Calculated properties

| compound | case | theory | remark | result |
|---|---|---|---|---|
| Ga–O bond scission in Ga(OH)2(H2O)–OIn(OH)2(H2O) (cluster model of In-, Ga-, Zn- or Sn-based oxides like IGZO or ITO) by HCl in water | route starting with metal binding of the new group, in 1 M pre-associated etchant with 3 extra explicit solvent waters | ωB97M-V/SMD//B3LYP-D4 | this method missed its lab check; includes the metal's uptake of water; the metal may hold too few waters; forms with a further bridge, which can be much lower, were left out | Gibbs free energy of association of the separated reactants into the reactant complex at 25 °C -95.2 kJ/mol; ΔG(INT) relative to isolated reactants (bond unbroken, new metal-bound group other than H₂O, T = 25 °C) -80.1 kJ/mol; ΔG(separated reactants → product complex) at 25 °C -61.8 kJ/mol |
| HF2⁻ attack on SiH2(SiH3)-H (a cluster representing silicon) with Si–H cleavage in water | associative pathway, 3 additional explicit waters, etchant concentration 1 mol/L | DLPNO-CCSD(T)/CBS//B3LYP-D4 plus ωB97M-V/SMD solvation | this method missed its lab check | Gibbs free energy of association of the separated reactants into the reactant complex at 25 °C 32.0 kJ/mol; free energy of TS1 with respect to the isolated reactants at 25 °C (Si–F formation with 2 H transfers) 78.9 kJ/mol; Gibbs energy of the addition intermediate at 25 °C measured from the isolated reactants 71.5 kJ/mol; ΔG(separated reactants → TS2) for Si–H bond cleavage with transfer of H at 25 °C 81.5 kJ/mol; ΔG(separated reactants → product complex) at 25 °C -51.4 kJ/mol |